β-phase Si$_3$N$_4$(0001) with F and NH densities of 6.0 and 6.0 per nm², surface Si atom (bonded to 3 N, and to N of the adsorbate; 1.2 Å below the adsorbate-free surface's top heavy atom) beside reacted Zr(NMe2)4 (split into C6H18FN3Zr (with F from the slab, with no bond to the surface) and C2H6N (on Si)), adsorption density 0.67 nm⁻² by r2SCAN+rVV10 (remark: other products may be lower) => d$_{min}$(Si–N) 1.70 Å, longest Si–N bond length 1.76 Å, bond length between surface Si and adsorbate N 1.71 Å